First-principles data

crystal  system  theory  remark  average Bader charge of 2 N atoms 3.0 Å from the defect center [e]  Bader charge of one Si atom 3.0 Å from the defect center [e]  Bader charge of one N atom 3.1 Å from the defect center [e]  Bader charge of one Si atom 3.2 Å from the defect center [e]  Bader charge of one N atom 3.5 Å from the defect center [e]  Bader charge of one Si atom 3.8 Å from the defect center [e]
β-trisilicon tetranitride  complex of germanium at the silicon position and a nitrogen vacancy, charge -1, on the N site with 3 Si at 1.73 to 1.74 Å  r2SCAN meta-GGA  the vacancy's electrons may be shared out unevenly  -2.32  3.10  -2.31  3.11  -2.32  3.12